DFT results

r2SCAN with semicore states predicts that an O atom (bonded to 1 In and 2 Ga at 1.85 to 2.30 Å) in amorphous indium gallium oxide with an atomic In:Ga ratio of 1:2 (defect-free, quenched sample 3) (remark: such values missed their lab check; a learned potential made the glass) has a ¹⁷O quadrupolar coupling constant C_Q of 6.19 MHz.

HSE06 on r2SCAN geometries gives an O atom (bonded to 3 Ga; 3.59 Å from the defect) at interstitial H (charge +1; as a hydroxyl; nearest metals Ga at 2.3 Å, Ga at 2.5 Å, Zn at 2.6 Å, Ga at 2.6 Å and Zn at 3.1 Å) in amorphous gallium zinc oxide with an atomic Ga:Zn ratio of 5:1 (remark: such values missed their lab check; a learned potential made the glass) a ¹⁷O quadrupolar coupling constant C_Q of -5.82 MHz.

HSE06 on r2SCAN geometries predicts that an O atom (bonded to 4 In; 2.75 Å from the defect) at an O vacancy with one H 2.3 Å away (charge -1; as H on metal; the missing O was bonded to 3 In; the metals nearest to the vacant site are In at 1.3 Å, In at 2.0 Å, In at 2.5 Å, In at 3.7 Å and In at 3.8 Å) in amorphous indium gallium oxide with an atomic In:Ga ratio of 3:1 (remark: such values missed their lab check; a learned potential made the glass; the structure isn't a minimum in HSE06; it may ionize in a larger cell; metals trap two of the electrons, and in HSE06 such forms are almost never as stable as charge +1) has a ¹⁷O quadrupolar coupling constant C_Q of -1.41 MHz.

HSE06 on r2SCAN geometries predicts that an O atom (bonded to 1 In, 1 Ga and 1 Zn; 2.92 Å from the defect) at an O vacancy holding one H (charge -1; as H on metal; the missing O was bonded to 2 In and 2 Zn; nearest metals In at 2.2 Å, In at 2.3 Å, Zn at 2.4 Å, Ga at 2.9 Å and Zn at 3.0 Å) in amorphous In-Ga-Zn oxide (In:Ga:Zn = 2:1:3) (remark: such values missed their lab check; a learned potential made the glass; it may ionize in a larger cell; metals trap two of the electrons, and in HSE06 such forms are almost never as stable as charge +1) has a ¹⁷O quadrupolar coupling constant C_Q of 5.00 MHz.

r2SCAN with semicore states predicts that an O atom (bonded to 2 Ga and 1 Zn at 1.81 to 2.08 Å) in amorphous Ga-Zn oxide (Ga:Zn = 2:1) (defect-free, quenched sample 3) (remark: such values missed their lab check; a learned potential made the glass) has a ¹⁷O quadrupolar coupling constant C_Q of 3.29 MHz.

r²SCAN predicts that an O atom (bonded to 3 Ga; 3.22 Å from the defect) at an O vacancy holding one H (charge +1; as H on metal; the missing O was bonded to 3 Ga; nearest metals Ga at 1.9 Å, Ga at 2.1 Å, Ga at 2.4 Å, Ga at 3.4 Å and Ga at 3.6 Å) in amorphous indium gallium oxide with an atomic In:Ga ratio of 1:5 (remark: such values missed their lab check; a learned potential made the glass; includes a lasting rearrangement of the glass) has a ¹⁷O quadrupolar coupling constant C_Q of 3.75 MHz and a quadrupolar asymmetry of 0.54.

HSE06 on r2SCAN geometries gives an O atom (bonded to 1 Ga and 2 Zn; to 1 In, 1 Ga and 2 Zn without the defect; 3.07 Å from the defect) at an O vacancy (charge +2; the missing O was bonded to 2 In and 2 Zn; nearest metals In at 1.8 Å, Zn at 2.0 Å, Zn at 2.3 Å, In at 3.0 Å and Ga at 3.3 Å) in non-crystalline In–Ga–Zn oxide with [In]:[Ga]:[Zn] = 2:3:1 (remark: such values missed their lab check; a learned potential made the glass) a ¹⁷O quadrupolar coupling constant C_Q of 3.87 MHz.

r²SCAN gives an O atom (bonded to 3 In and 1 Zn; 3.35 Å from the defect) at an O vacancy (charge 0; the missing O was bonded to 4 In; nearest metals In at 1.8 Å, In at 1.9 Å, In at 2.3 Å, In at 2.8 Å and Zn at 3.8 Å) in non-crystalline In–Ga–Zn oxide with [In]:[Ga]:[Zn] = 3:1:1 (remark: such values missed their lab check; a learned potential made the glass; the structure isn't a minimum in HSE06; includes a lasting rearrangement of the glass) a ¹⁷O quadrupolar coupling constant C_Q of -2.00 MHz and a quadrupolar asymmetry of 0.62.

LAK on r2SCAN geometries gives an O atom (bonded to 1 Ga and 2 Zn; 3.15 Å from the defect) at an O vacancy (charge 0; the missing O was bonded to 3 Ga; nearest metals Ga at 1.6 Å, Ga at 1.7 Å, Ga at 2.4 Å, Zn at 3.0 Å and Zn at 3.4 Å) in amorphous Ga-Zn oxide (Ga:Zn = 1:1) (remark: such values missed their lab check; a learned potential made the glass) a ¹⁷O quadrupolar coupling constant C_Q of 4.58 MHz.

HSE06 on r2SCAN geometries gives an O atom (bonded to 1 In and 2 Ga; 3.25 Å from the defect) at an O vacancy with one H 2.7 Å away (charge -1; as H on metal; the missing O was bonded to 1 In, 1 Ga and 1 Zn; the metals nearest to the vacant site are In at 1.3 Å, Ga at 1.6 Å, Zn at 2.7 Å, In at 3.1 Å and Ga at 3.4 Å) in amorphous InGaZnO4 generated with a cooling rate of 270 K/ps (remark: such values missed their lab check; a learned potential made the glass; metals trap two of the electrons, and in HSE06 such forms are almost never as stable as charge +1) a ¹⁷O quadrupolar coupling constant C_Q of 5.59 MHz.

r²SCAN predicts that an O atom (bonded to 3 Ga; 2.23 Å from the defect) at an O vacancy (charge +2; the missing O was bonded to 3 Ga; nearest metals Ga at 1.6 Å, Ga at 2.0 Å, Ga at 2.1 Å, Ga at 3.6 Å and Ga at 3.6 Å) in amorphous-phase Ga2O3 (remark: such values missed their lab check; a learned potential made the glass; includes a lasting rearrangement of the glass) has a ¹⁷O quadrupolar coupling constant C_Q of 6.42 MHz and a quadrupolar asymmetry of 0.42.

HSE06 on r2SCAN geometries gives an O atom (bonded to 4 Zn; 2.92 Å from the defect) at interstitial H (charge -1; as H on metal; nearest metals Zn at 1.7 Å, Zn at 2.0 Å, Zn at 2.4 Å, Zn at 2.5 Å and Zn at 2.9 Å) in amorphous gallium zinc oxide with an atomic Ga:Zn ratio of 1:5 (remark: such values missed their lab check; a learned potential made the glass; usually not the lowest form at this charge; the sign means little, as η is near 1) a ¹⁷O quadrupolar coupling constant C_Q of -2.40 MHz.

LAK on r2SCAN geometries gives an O atom (bonded to 3 Ga; 3.38 Å from the defect) at interstitial H (charge +1; as a hydroxyl; nearest metals Ga at 2.3 Å, Ga at 2.6 Å, In at 2.7 Å, Zn at 3.0 Å and Ga at 3.2 Å) in non-crystalline In–Ga–Zn oxide with [In]:[Ga]:[Zn] = 1:4:1 (remark: such values missed their lab check; a learned potential made the glass) a ¹⁷O quadrupolar coupling constant C_Q of 5.70 MHz.

HSE06 on r2SCAN geometries gives an O atom (bonded to 4 In; 2.78 Å from the defect) at an O vacancy holding two H (charge 0; as two H on metals; the missing O was bonded to 2 In and 1 Zn; nearest metals Zn at 2.0 Å, In at 2.2 Å, In at 2.5 Å, Zn at 2.7 Å and In at 3.5 Å) in amorphous indium zinc oxide with an atomic In:Zn ratio of 5:1 (remark: such values missed their lab check; a learned potential made the glass; includes a lasting rearrangement of the glass) a ¹⁷O quadrupolar coupling constant C_Q of 2.22 MHz.

LAK on r2SCAN geometries gives an O atom (bonded to 1 In and 3 Zn at 1.97 to 2.21 Å) in amorphous indium zinc oxide with an atomic In:Zn ratio of 1:5 (defect-free, quenched sample 4) (remark: such values missed their lab check; a learned potential made the glass) a ¹⁷O quadrupolar coupling constant C_Q of -2.20 MHz.

HSE06 on r2SCAN geometries predicts that an O atom (bonded to 3 In and 1 Zn; 3.07 Å from the defect) at interstitial H (charge -1; as H on metal; nearest metals Zn at 1.7 Å, In at 1.9 Å, In at 3.1 Å, Zn at 3.2 Å and In at 3.2 Å) in non-crystalline In–Ga–Zn oxide with [In]:[Ga]:[Zn] = 4:1:1 (remark: such values missed their lab check; a learned potential made the glass; usually not the lowest form at this charge) has a ¹⁷O quadrupolar coupling constant C_Q of -2.99 MHz.